Q: What does LAK on r2SCAN geometries give for an O atom (bonded to 1 In and 2 Ga; 2.55 Å from the defect) at interstitial H (charge +1; as a hydroxyl; nearest metals Ga at 2.2 Å, Ga at 2.4 Å, Ga at 2.7 Å, Ga at 2.7 Å and Ga at 2.8 Å) in amorphous In-Ga-O with In:Ga = 1:2 (remark: such values missed their lab check; a learned potential made the glass; includes a lasting rearrangement of the glass)?
A: The NQCC C_Q for ¹⁷O is 4.90 MHz.

Q: What does r2SCAN on HSE06 geometries give for a vacancy of B in h-BN [P63/mmc] (at the measured lattice, charge 0, spin 1/2, about C2v symmetry, nucleus: N with 2 B at 1.41 Å, 2.76 Å from the atom with the most spin) (remark: may be spin-contaminated; in a test radical the isotropic part was over 25% off the all-electron value)?
A: The ¹⁴N isotropic hyperfine coupling constant is -78.5 MHz and the ¹⁴N dipolar HFCC A_dip (A∥ = A_iso + 2A_dip) is -35.1 MHz.

Q: What does PBEsol ΔSCF on HSE06 geometries give for an N atom (bonded to 3 Si at 1.72 to 1.91 Å; 1.9 Å from the defect's centre; 5.0 Å into the amorphous Si3N4 from the other interface) at a Si dangling bond (backed by three N) (charge -1; 6.9 Å into the amorphous Si3N4 from the interface) in a stack of SiO2 on Si3N4 (remark: atoms' shifts narrowly missed their lab check; one small model of the interface)?
A: The N 1s chemical shift relative to the same atom in the absence of the defect is -1.32 eV, the initial-state N 1s binding energy shift relative to the same atom in the defect-free structure is -1.06 eV and the final-state contribution to the N 1s core-level shift relative to the same atom without the defect is -0.26 eV.

Task: estimate the HSE06+D3(BJ)//r2SCAN+rVV10 result for an isolated Al adatom on a 1T-PtS2 monolayer (remark: the same calculation in r2SCAN+rVV10 missed its lab check on metal adatoms; the adatom is metastable, as it's lower once it enters or rearranges the surface).
Answer: energy change on adsorbing an isolated atom on the surface (negative if bound) -2.555 eV

Task: estimate the DLPNO-CCSD(T)/CBS//B3LYP-D4 plus ωB97M-V/SMD solvation result for the breaking of the Si-C bond by H2O attack on Si(OH)3-CH3 (a molecular model of low-k organosilicate) in aqueous media (extra explicit H2O: 4, medium: pure water, mechanism: direct with no adduct) (remark: this method missed its lab check; the change with temperature is unreliable).
Answer: base-10 logarithm of the per-bond Eyring rate (s⁻¹) in neat water at 80 °C -21.2 and base-10 logarithm of the per-bond Eyring rate (s⁻¹) in neat water at 160 °C -16.8

Task: estimate the ωB97M-V/C-PCM//B3LYP-D4 with no outer waters and a literature proton hydration energy result for the deprotonation of [Hf(C2H4NO2)2(OH)2(H2O)] to [Hf(C2H4NO2)2(OH)3]⁻ and H⁺ in aqueous solution (ligand, in any protonation state: glycinate) (remark: the same calculation in ωB97M-V/SMD missed its lab check).
Answer: ionisation constant pKa at 25 °C 4.6

Task: estimate the r2SCAN on HSE06 geometries result for the Se-vacancy pair (Se_{As}–v_{Ga}) in zinc-blende gallium(III) arsenide (charge 0, spin 1, about Cs symmetry, nucleus: As with 3 Ga at 2.44 to 2.46 Å, with the most spin, mean of 2 alike) (remark: the ground state is unsure).
Answer: ⁷⁵As nuclear quadrupole coupling constant 56.3 MHz and Voronoi spin population of the atom 0.410 electrons

Q: What does harmonic transition-state theory on r2SCAN+rVV10//rev-vdW-DF2 give for the reaction Si(CH3)3(OCH(CH2N(CH3)2)(CH3))* → Si(CH3)2(OCH(CH2N(CH3)2)(CH3))* + CH3* on Ni(111) (remark: the same calculation in rev-vdW-DF2 missed its lab check on barriers)?
A: The log10 of the forward rate constant in s⁻¹ at 200 °C is -7.2, the log10 of the forward rate constant in s⁻¹ at 300 °C is -3.9, the log10 of the forward rate constant in s⁻¹ at 400 °C is -1.6, the log10 of the reverse rate constant in s⁻¹ at 300 °C, per site at unit coverages is -9.1 and the log₁₀ of the surface reaction probability per collision from the gas phase at 300 °C is -8.1.

Q: What does rev-vdW-DF2 give for F/Al3Ti(110) (Al-terminated surface) (F coverage 1.4 atoms/nm², lowest-energy site)?
A: The F vibrational frequency (lowest of three modes, frozen lattice) is 74 1/cm, the middle of the three vibrational frequencies of F (host atoms fixed) is 233 1/cm and the F vibrational frequency (highest of three modes, frozen lattice) is 341 1/cm.

Task: estimate the ωB97M-V//ωB97X-D3(BJ) result for the reactant-side complex in the gas-phase protolytic ligand exchange HfI4 + CH3C(O)OH → Hf(CH3C(O)O)I3 + HI (multiplicity = 1) (remark: not checked against measurements).
Answer: relative enthalpy ΔH at 298 K (isolated reactants taken as zero) -84.5 kJ/mol

Task: estimate the harmonic transition-state theory on optB88-vdW//rev-vdW-DF2 result for the WCl* → W* + Cl* elementary step on the (112) facet of tetragonal WSi2 (Si termination, 12.1 Si/nm² precoverage) (surface cell area 1.24 nm²) (remark: the same calculation in rev-vdW-DF2 missed its lab check on clean surfaces' barriers; the surface itself rearranges; the layer rearranges into a higher form than its reference, and a lower one may exist).
Answer: log10 of the reverse rate constant in s⁻¹ at 300 °C, per site at unit coverages 5.5

Task: estimate the DD-PBE0 result for Cl on O's site in amorphous In-Ga-Zn oxide (In:Ga:Zn = 3:2:1) (mean over sites) (remark: a learned potential made the glass; not checked against measurements; some of the neutral vacancies are shallow in r2SCAN, and may ionise in a larger cell).
Answer: Fermi level, counted upwards from the conduction band minimum, at which the ion takes two electrons and parts into a neutral O vacancy and a distant ion (charge +1) 0.34 eV

Task: estimate the HSE06 on r2SCAN geometries result for an O atom (of a hydroxyl; neighbours Ga at 1.91 Å (which has 5 O), Ga at 1.99 Å (5 O); H at 0.989 Å; 0.99 Å from the defect) at interstitial H (charge -1; as a hydroxyl; nearest metals In at 2.4 Å, Ga at 2.4 Å, Ga at 2.5 Å, Ga at 2.8 Å and Ga at 3.1 Å) in amorphous In-Ga-O with In:Ga = 1:1 (remark: such values missed their lab check; a learned potential made the glass; it may ionize in a larger cell; metals trap two of the electrons, and in HSE06 such forms are almost never as stable as charge +1).
Answer: NQCC C_Q for ¹⁷O -6.12 MHz and electric field gradient asymmetry parameter 0.28

Q: What does ωB97M-V/C-PCM//B3LYP-D4 give for hydrolysis of the Si–O bond in SiF3-OZr(OH)3 (zirconium silicate cluster model) by water in aqueous solution (3 additional explicit water molecules, pure water, associative mechanism) (remark: this method missed its lab check; includes the metal's uptake of water; the metal may hold too few waters; forms with a further bridge, which can be much lower, were left out)?
A: The Gibbs free energy of association of the separated reactants into the reactant complex at 25 °C is -62.5 kJ/mol, the free energy of TS1 (Si–O formation with H transfer) relative to the isolated reactants at 25 °C is -35.8 kJ/mol, the free energy of intermediate 1 (adduct) at 25 °C with respect to the separated reactants is -62.3 kJ/mol, the Gibbs free energy of TS2 (2 H transfers) relative to the separated reactants at 25 °C is -15.6 kJ/mol, the second-intermediate free energy referenced to the free reactants (adduct, 25 °C) is -48.0 kJ/mol and the free energy of the Si–O bond-forming transition state TS3 relative to the isolated reactants at 25 °C is -24.3 kJ/mol.

Q: What does LC-ωPBE-D3(BJ)/SMD//B3LYP-D4 give for the cleavage of the Zr–O bond by HF in water for the Zr(OH)3-OZr(OH)3 cluster model of ZrO2 (pathway with the entering group first bound to the metal, at 1 M etchant with 4 more explicit waters) (remark: this method missed its lab check; includes the metal's uptake of water; the metal may hold too few waters; forms with a further bridge, which can be much lower, were left out)?
A: The Gibbs free energy of association of the separated reactants into the reactant complex at 25 °C is -88.7 kJ/mol, the ΔG of TS1 for Zr-F bond formation at 25 °C with respect to the separate reactants is -55.7 kJ/mol, the Gibbs free energy of the first intermediate (bond intact, new non-water ligand on the metal) relative to the separated reactants at 25 °C is -120.2 kJ/mol, the Gibbs free energy of TS2 (2 H transfers) relative to the separated reactants at 25 °C is -97.0 kJ/mol, the Gibbs energy of the 2nd intermediate with respect to the infinitely separated reactants at 25 °C (bond retained, new group other than water coordinated to the metal) is -134.1 kJ/mol and the free energy of the third transition state (2 hydrogen transfers) relative to the isolated reactants at 25 °C is -83.8 kJ/mol.

Q: What does r2SCAN meta-GGA give for the Ge-vacancy pair (Ge_{Si}–v_{N}) in beta-trisilicon tetranitride (lowest-energy structure taken separately for each charge) (remark: the supercell may bias an open shell's anisotropy; not checked against measurements)?
A: The slope of the defect formation energy versus biaxial strain in the (001) plane (tensile positive) for charge state 0 is -37 meV/%, the dE_f/dε for uniaxial stress ∥ [100] (ε > 0 in tension, q = 0, min. over orientations) is -122 meV/% and the dE_f/dε for uniaxial stress ∥ [100] (ε > 0 in tension, q = 0, max. over orientations) is 62 meV/%.

Q: What does harmonic transition-state theory on r2SCAN+rVV10//rev-vdW-DF2 give for the reaction Ru(dmbd)(CO)3* → Ru(dmbd)(CO)2* + CO* on Ru(10-15) precovered with 11.8 H per nm² (1.69 nm² cell, dmbd: 2,3-dimethylbutadiene) (remark: the same calculation in rev-vdW-DF2 missed its lab check on clean surfaces' barriers; may be too fast, as any rise to the separated fragments isn't counted)?
A: The log₁₀ of the reaction probability per gas-surface collision at 300 °C, without blocking by the layer is 0.0.

Q: What does r2SCAN meta-GGA give for an O atom (bonded to 2 In and 2 Ga; 3.35 Å from the defect) at an O vacancy (charge 0; the missing O was bonded to 3 In; nearest metals In at 1.6 Å, In at 1.8 Å, In at 2.3 Å, Ga at 3.6 Å and In at 3.8 Å) in amorphous In-Ga oxide (In:Ga = 3:1) (remark: such values missed their lab check; a learned potential made the glass)?
A: The NQCC C_Q for ¹⁷O is 1.75 MHz and the electric field gradient asymmetry parameter is 0.47.

Task: estimate the r2SCAN ΔSCF result for an O atom (neighbours Ga at 1.92 Å (which has 5 O), In at 2.05 Å (6 O), In at 2.08 Å (6 O); H at 2.19 Å; 2.19 Å from the defect) at interstitial H (charge -1; as H on metal; nearest metals Ga at 1.5 Å, In at 2.3 Å, Ga at 2.3 Å, Ga at 3.5 Å and Ga at 3.5 Å) in amorphous In-Ga-O with In:Ga = 1:5 (remark: not checked against measurements; a learned potential made the glass; usually not the lowest form at this charge; includes a lasting rearrangement of the glass; without the cell's charged background, about 0.2 eV higher per unit of positive charge).
Answer: O 1s core-level shift (CLS) from the mean O binding energy in the pristine film -0.65 eV

Q: What does r2SCAN + Landauer transport give for Si solute at the bcc W Σ13 (510)[001] STGB (interstitial, 1.3 solute atoms/nm²) (remark: this method missed its lab check on pure metals' clean boundaries; may not be converged)?
A: The impurity-induced excess boundary resistance (resistance × area) is 0.001 fΩ m², the resistance-area product is 0.789 fΩ m², the R̄ is 41.0 % and the Landauer G/A is 0.5189 ×10¹⁵ S/m².

Task: estimate the DD-r2SCAN result for the Al-Be pair (Al_{Ga}–Be_{Ga}) in wurtzite gallium(III) nitride (spin-polarized, total moment 1 μB at charge state 0 and 0 μB at charge state -1) (remark: such values missed their lab check).
Answer: effective harmonic phonon energy of the q = 0 potential energy curve in the 0/-1 configuration coordinate diagram 38 meV, reorganization energy in charge state -1, from the optimized geometry of charge state 0 1.21 eV, electron–phonon coupling strength (Huang–Rhys factor) in charge state -1, from the geometry of charge state 0 23, effective harmonic phonon energy of the q = -1 potential energy curve in the 0/-1 configuration coordinate diagram 50 meV and FWHM at 0 K of the luminescence from electron capture by a centre of charge 0 0.45 eV

Task: estimate the HSE06 on r2SCAN geometries result for a Zn atom (bonded to 4 O; 3.65 Å from the defect) at an O vacancy holding one H (charge +1; as H on metal; the missing O was bonded to 2 Ga and 1 Zn; nearest metals Ga at 1.9 Å, Ga at 1.9 Å, Zn at 2.3 Å, Zn at 3.6 Å and Zn at 3.7 Å) in amorphous InGaZnO_x (In/Ga/Zn molar ratio 1/4/1) (remark: such values missed their lab check; a learned potential made the glass).
Answer: C_Q(⁶⁷Zn) 41.4 MHz

Q: What does r2SCAN meta-GGA give for vanadium monocarbide [Fm-3m, cubic] (stretched along [100], otherwise unconstrained) (remark: past the first instability in r2SCAN)?
A: The length of the most stretched V–C bond at 20% tensile strain is 2.487 Å and the length of the most stretched V–C bond at 22.5% tensile strain is 2.539 Å.

Task: estimate the r2SCAN meta-GGA result for an O atom (bonded to 1 Ga and 3 Zn; 3.84 Å from the defect) at an O vacancy with one H 4.2 Å away (charge -1; as H on metal; the missing O was bonded to 1 Ga and 3 Zn; the metals nearest to the vacant site are Zn at 1.4 Å, Zn at 1.4 Å, Zn at 1.6 Å, Zn at 3.4 Å and Zn at 3.4 Å) in amorphous InGaZnO_x (In/Ga/Zn molar ratio 1/3/6) (remark: such values missed their lab check; a learned potential made the glass; metals trap two of the electrons, and in HSE06 such forms are almost never as stable as charge +1).
Answer: NQCC C_Q for ¹⁷O -2.95 MHz and electric field gradient asymmetry parameter 0.66

Task: estimate the TASK on r2SCAN geometries result for 3C-SiC (F-43m) at a substitutional Mg doping level of 7.6×10²⁰/cm³ (1.56% of Si sites) (periodic charge-neutral doping, pristine r2SCAN lattice constants, SOC not included) (remark: not checked against measurements).
Answer: band velocity relative to the undoped band's, corrected for the dopant array's band folding, valence band, at the level one hole per dopant would reach 0.82, retained unfolding weight (valence band, at the level for 1 hole per dopant) 65 %, share of the band on Mg in the valence band at the level that one hole per dopant would reach 1.2 % and pre-doping valence-band weight on the substituted host atom at the energy reached by one hole per dopant 0.4 %

Q: What does LAK on r2SCAN geometries give for a Ga atom (bonded to 4 O; 3.59 Å from the defect) at an O vacancy holding one H (charge +1; as H on metal; the missing O was bonded to 2 Ga and 1 Zn; nearest metals Zn at 1.7 Å, Ga at 1.8 Å, Ga at 3.1 Å, Ga at 3.3 Å and Ga at 3.3 Å) in amorphous Ga-Zn-O with Ga:Zn = 2:1 (remark: such values missed their lab check; a learned potential made the glass)?
A: The ⁷¹Ga QCC (C_Q) is -13.8 MHz.

Task: estimate the CCSD(T)//ωB97X-D3(BJ) result for the gas-phase protolysis Nb(CH3)3Cl2 + HCOOH → Nb(HCOO)(CH3)2Cl2 + CH4 (remark: the same calculation in ωB97M-V missed its lab check on activation energies; its basis overbinds saddles with such heavy atoms, so the barrier is probably too low).
Answer: activation enthalpy ΔH‡ at 298 K for the singlet pathway from isolated reactants 4.1 kJ/mol

Q: What does ωB97M-V//ωB97X-D3(BJ) give for SiH3OCH3 + H2 → SiH4 + CH3OH (gas-phase protonolysis)?
A: The Eckart tunnelling correction κ for the highest-energy TS at 100 °C is 3.2, the Eckart tunnelling correction κ for the highest-energy TS at 200 °C is 1.9, the Eckart tunnelling correction κ for the highest-energy TS at 300 °C is 1.5 and the Eckart tunnelling correction κ for the highest-energy TS at 400 °C is 1.4.

Task: estimate the r2SCAN with HSE06 band edges + a polaron self-interaction correction result for Al-site Ca in GaAl7N8 [Cm, monoclinic] (alloy with ordered site occupancy, 2a crystallographic site with 4 adjacent nitrogen atoms, 1.90 Å away on average) (remark: this method missed its lab check on levels).
Answer: ZPL energy for electron capture by the 0 charge state 3.86 eV, reorganization energy for electron capture by the q = 0 defect 0.72 eV, average phonon energy for electron capture in charge state 0 75 meV, lower bound on the Huang–Rhys factor S for electron capture in charge state 0 9.6, classical energy barrier to non-radiative electron capture by the defect in charge state 0 3.38 eV and FWHM at 300 K of the luminescence from electron capture by a centre of charge 0 0.58 eV

Task: estimate the HISS result for interstitial O near the interface of Al2O3 on GaN(0001) (5.1 Å into the amorphous Al2O3 from interface 2, the N face, (000-1), of GaN against Al2O3, bonded to 2 Al + 1 O at charge 0, bonded to 3 Al at charge -2) (remark: one site in one model; the defect moves or rebonds away from this site; its depth differs with its charge; the same calculation in HSE06 missed its lab check).
Answer: effective correlation energy U_eff at charge state -1 -0.61 eV

Task: estimate the DD-r2SCAN result for Zn on Al's site next to Zn on Al's site in wurtzite AlN [P63mc] (in its lowest form at each charge) (remark: the spin is unsure; its two charges lie on unlike sites or axes; not checked against measurements).
Answer: transition level ε(0/+) measured from the VBM 0.69 eV, ∂(ε(+1/0) − E_VBM)/∂P 2 meV/GPa and pressure derivative of the (+1/0) level depth below the conduction-band minimum 42 meV/GPa

Task: estimate the DFT (PBEsol) result for an anatase TiO2 supercell of 16 formula units with 1 Pb and 2 Ta substituting for Ti (most stable configuration found, fully relaxed cell, P1 symmetry, ideal anatase axes with a ≤ b) (remark: the same calculation in PBEsol on the r2SCAN+rVV10 structure missed its lab check).
Answer: optical dielectric constant along the a axis 6.29, ε^∞_bb 6.38 and high-frequency dielectric constant along c 5.77